Simulation summary

Crystal; System; Method; Remark; Result
Si(110) with H termination away from the reaction site; reaction H2O(g) → OH* + H* (dissociative adsorption) at two bonded surface atoms (bare Si and bare Si), 1.25 nm² cell; r2SCAN+rVV10; -; "length of the new O-Si bond in the product 1.66 Å; length of the new H-Si bond in the product 1.50 Å"
amorphous SiO₂ bearing 1.4 free OH groups per nm²; ligand transfer O* + Hhfac → O-H* + hfac*, which hands hfac to a top Si atom (originally bonded to 4 O), 1.45 nm² cell; r2SCAN+rVV10; "one patch of a glass that a learned potential made; other bonds change too; the site is in a strained three-membered ring; the surface is metastable, as it has a lower form"; "length of the new O-Si bond in the product 1.66 Å; length of the new H-O bond in the product 0.97 Å"